Calculated properties

Q: What does HSE03 give for CeRbS2 in R-3m, no. 166?
A: The largest atomic spin magnetic moment is 0.986 μB.